Computed values

Task: estimate the r2SCAN result for a Zn atom (bonded to 4 O; 2.88 Å from the defect) at an O vacancy (charge +2; the missing O was bonded to 1 In, 2 Ga and 1 Zn; nearest metals Ga at 2.3 Å, In at 2.4 Å, Ga at 2.5 Å, Ga at 2.8 Å and Zn at 2.9 Å) in amorphous InGaZnO4 (remark: such values missed their lab check; a learned potential made the glass).
Answer: ⁶⁷Zn quadrupole coupling constant (C_Q) 33.7 MHz and η$_Q$ 0.29